Zr5S2 (C2/c), (001) surface, 6.4 Å film
functional: r2SCAN+SOC
calculated band-gap energy: 0.00 eV

Bi2In2Sb2Te9 (C2/m)
functional: HSE12s
calculated band-gap energy: 0.25 eV